## cubic boron nitride, substitutional zinc impurity at the boron site, charge +1, spin 1, about C3v symmetry, nucleus: B with 4 N at 1.56 to 1.57 Å, 2.78 Å from the atom with the most spin, mean of 6 alike
r²SCAN on HSE06 geometries results
quadrupole coupling eQVzz/h of ¹¹B: -0.09 MHz
net spin on the atom (in its Voronoi cell): -0.002 electrons